DFT results

Formula  Space group  Case  Theory  Remark  Principal ¹H hyperfine value (smallest in size) [MHz]  Principal ¹H hyperfine value (middle in size) [MHz]  Principal ¹H hyperfine value (largest in size) [MHz]
BN  F-43m  H_i-H_i associate, charge +1, spin 1/2, about C3v symmetry, nucleus: H with 1 B at 1.31 Å, part of the defect and with the most spin  HSE06  this charge is never the stable one  857  857  941